Calculated properties

Formula, Space group, Case, Theory, Result, experimental value
lutetium tellurate, P2/c, -, DD-r2SCANH with spin-orbit coupling, computed band gap 5.24 eV, -
Al5 Mn8 Ta3, I4/mmm, -, r2SCAN, ΔEf -0.24 eV atom⁻¹, -
LiMnF4, P2/c, -, r2SCAN+rVV10, crystal density 3.65 g cm⁻³; energy above the convex hull of competing phases 14 meV per atom; cohesive energy (E_coh) 4.44 eV atom⁻¹, -
Co1 Fe1 H2 O4, Pm, -, r2SCAN+rVV10, crystal density 4.98 g cm⁻³; energy above the convex hull of competing phases 33 meV per atom; cohesive energy (E_coh) 4.60 eV atom⁻¹, -
Au1 Pd1 Pt1, Cmcm, -, r2SCAN, net magnetic moment μ 0.00 μ_B/atom, -
Cl1 F2 Ti1, Cm, -, r2SCAN+U, computed band gap 1.47 eV, -
Ag1 Cs4 F5, I4, -, HSE06, computed band gap 4.77 eV, -
As1 Mg2 N3, Cc, -, HSE06, net magnetic moment μ 0.00 μ_B/atom, -
cesium copper trichloride, P1̄, -, r2SCAN+rVV10, computed smallest direct gap 0.68 eV, "CsCuCl3 (hexagonal, P6122): optical gap = 2.2 eV (film, 298 K, direct, UV-Vis Tauc plot)"
Bi2 O6 Te1, Cmce, -, r2SCAN, crystal density 8.82 g cm⁻³; energy above the convex hull of competing phases 8 meV per atom; cohesive energy (E_coh) 3.91 eV atom⁻¹, -
monoclinic lithium boron nitride, -, -, derived from r2SCAN and from the RPA on formation and cohesion (on PBE's orbitals), RPA correction to E_form 0.05 eV atom⁻¹, -
Co2 F7, P1̄, -, r2SCAN+U, ΔEf -1.83 eV atom⁻¹, -
N6 P2 Si1 Zr1, C2/c, -, r2SCAN, ΔEf -1.02 eV atom⁻¹, -
defect chalcopyrite magnesium gallium selenide, -, -, HSE06+D3, ΔEf -0.92 eV atom⁻¹, -
Ga1 In1 Pd1, P4/nmm, -, r2SCAN, B0 99 GPa, -
Mn5Fe2S8, Pm, -, r2SCAN, net magnetic moment μ 1.00 μ_B/atom, -
Co2ClF5, C2, -, r2SCAN, computed smallest direct gap 0.93 eV, -
Fe1 O6 Rh1 Sr2, P4/mmm, "double counting: fixed, kelvin: 600", "PBEsol+DMFT at 600 K with a fixed double counting, paramagnetic", "DMFT gap in the paramagnetic phase 0.0 eV; largest long-time local moment (z component, paramagnetic DMFT) 3.2 μ_B; max. local √⟨m_z²⟩ (DMFT) 3.44 μ_B", -
Pb7Th3Si6O25, P1, -, DD-r2SCANH with spin-orbit coupling, computed band gap 4.79 eV, -
spinel LiRh₂O₄, -, "double counting: following, kelvin: 600", "PBEsol+DMFT at 600 K, paramagnetic", "DMFT gap in the paramagnetic phase 0.0 eV; mass renormalisation factor within DMFT 1.4; γ_DMFT per f.u. 29.6 mJ/(mol K²); largest long-time local moment (z component, paramagnetic DMFT) 0.3 μ_B; max. local √⟨m_z²⟩ (DMFT) 1.22 μ_B", -
La1 N1 O3 W1, P1, -, r2SCAN+rVV10, ΔEf -2.59 eV atom⁻¹, -
Cl4 F2 Rb2 Ru1, C2/m, -, r2SCAN+rVV10, atomic volume 24.3 Å^3/atom, -
Ti6RhGa, Pm-3, -, PBE, net magnetic moment μ 0.00 μ_B/atom, -
ZnGa3AsTe4, P1, -, HSE06, computed smallest direct gap 1.77 eV, -
Br6 Ni1 Rb2, P2₁/m, -, HSE06, computed band gap 3.24 eV, -
F4 O2 Sr1 Te1, P2₁/m, -, HSE06, computed smallest direct gap 4.95 eV, -
Cu1 K1 Te1, P6₃/mmc, -, r2SCAN, crystal density 4.44 g cm⁻³; energy above the convex hull of competing phases -15 meV per atom; cohesive energy (E_coh) 3.04 eV atom⁻¹, -
Ag1 Au1 In2 Th2, P6₃mc, -, r2SCAN, atomic volume 26.6 Å^3/atom, -
Cu1 Nb1 O5 Pb2, Cmm2, -, r2SCAN, net magnetic moment μ 0.00 μ_B/atom, -
Gd2CuMnO6, P21/c, -, r2SCAN, crystal density 7.88 g cm⁻³; energy above the convex hull of competing phases -14 meV per atom; cohesive energy (E_coh) 5.90 eV atom⁻¹, -
Cd3 Pt1 Zn1, Cmcm, -, r2SCAN, net magnetic moment μ 0.00 μ_B/atom, -
Mn4Fe5Co, P4mm, -, r2SCAN, ΔEf -0.03 eV atom⁻¹, -